{"compound": "Mo4Se6TeS", "space_group": "P1", "method": "OFR2", "remark": "doubtful: it includes the strain energy of another functional's geometry", "mixing energy relative to Mo2Se3Te and Mo2Se3S in the P-1 structure [meV per atom]": 2.271}